optPBE-vdW predicts that tetragonal BeZnGe2As4(100) (I-42m, tetragonal) (film thickness 13.8 Å) has a work function of 4.66 eV.
r2SCAN+SOC gives the (11-20) surface of W2RuIr4Cu (P3m1) (4.1 Å film) (remark: doubtful: it includes the strain energy of another functional's geometry) a surface energy of 3.03 J/m².
GGA-PBEsol gives Mg2NF (Fd-3m) a formation energy of -1.74 eV per atom.
r2SCAN+SOC predicts that a neutral boron interstitial defect in Hf3C2Sn MAX phase (simulation box of 36 atoms) has a density of states within about 0.4 eV of the Fermi level of 0.279 states/eV per atom.
HISS gives monoclinic Y5SiSe5(010) (C2/m, monoclinic) (film thickness 8.5 Å) a work function of 3.12 eV.
HISS predicts that rhombohedral CsLi2BiBr6 (R-3, rhombohedral) has a mean electron effective mass of 0.79 electron masses.
r²SCAN gives a neutral Cu vacancy in CuGaSiO4 (I212121) (28-atom cell) (remark: doubtful) a largest spin moment on one atom of 0.308 μB.
GGA-PBEsol gives orthorhombic Au2InSn(100) (Pmmn, orthorhombic) (film thickness 4.2 Å) a density of states within about 0.2 eV of the Fermi level of 0.440 states/eV per atom.
r2SCAN+SOC predicts that lithium incorporated on the gold sublattice (7-fold site) in monoclinic Au3Sn2Sb2 (C2/m, monoclinic) (1 of 12 replaced) (remark: doubtful: it includes the strain energy of another functional's geometry) has a substitution energy of -0.21 eV.
rVV10 gives tellurium incorporated on the iodine sublattice in rhombohedral KICl2 (R-3m, rhombohedral) (1 of 7 replaced) a net spin moment of the cell of 1 μB and a largest spin moment on one atom of 0.413 μB.
MACE-MPA-0 (machine-learned potential) gives rhombohedral CsCrSe2(11-20) (R-3m, rhombohedral) (film thickness 9.6 Å) a surface energy of 0.27 J/m².
r²SCAN predicts that a neutral lanthanum-site vacancy (6-fold site) in orthorhombic La2CN3Cl (Cmmm, orthorhombic) (28-site supercell, all Δμ = 0 relative to the elemental phases) has a formation energy of 7.14 eV.